Task: estimate the r2SCAN result for a Zn atom (bonded to 4 O; 3.33 Å from the defect) at an O vacancy (charge 0; the missing O was bonded to 2 In, 1 Ga and 1 Zn; nearest metals Ga at 1.4 Å, In at 2.0 Å, Zn at 2.5 Å, In at 2.7 Å and Zn at 3.2 Å) in am-InGaZnO4 (remark: not checked against measurements; a learned potential made the glass; with the core hole its sign may differ).
Answer: initial-state Zn 1s binding energy relative to the average for zinc in the defect-free film -0.12 eV and change in the atom's initial-state Zn 1s binding energy on introducing the defect 0.00 eV